Computed values

Ge<sub>2</sub>VSbTe<sub>5</sub> in No. 156, +1.6% biaxial strain in the (0001) plane by DFT (LDA) → net spin moment 0.23 Bohr magnetons per atom
zinc-blende AlP in F-43m, +1.5% uniaxial strain along [001], other dimensions held by DFT (LDA) → static dielectric constant κ 10.6; vs experimental value: unstrained AlP (zincblende, F-43m): static permittivity = 9.8
In2AlPSb2 in P3m1 by PBEsol+D3(BJ) → V/N 28.4 Å³ per atom
Ni<sub>4</sub>SiGe<sub>3</sub> in No. 11 by DFT (LDA) → D(E) averaged from about 0.4 eV below to about 0.4 eV above E<sub>F</sub> 0.285 states/eV per atom
NbCo<sub>2</sub>Ti in No. 123 by PET-OMat-S (machine-learned potential) → shear modulus (VRH average) 62.12 GPa, Hill Young's modulus E<sub>H</sub> 167.2 GPa, C<sub>11</sub> 262.2 GPa, C<sub>12</sub> 127.0 GPa, C<sub>13</sub> 143.2 GPa, C<sub>33</sub> 275.6 GPa
Sr<sub>2</sub>AlTaO<sub>6</sub> in No. 123 by HSE06@PBE → calculated energy gap 3.02 eV
ScGa2AlSe6 in R3 by MACE-MPA-0 (machine-learned potential) (remark: without LO-TO splitting) → highest Γ-point phonon frequency 251 cm^-1
MgZnO<sub>2</sub> in No. 166, -4.5% biaxial strain in the (0001) plane by MACE-MPA-0 (machine-learned potential) → E<sub>strained</sub> − E<sub>unstrained</sub> 45.03 meV/atom, average in-plane normal stress (+ tensile, − compressive) -16.99 GPa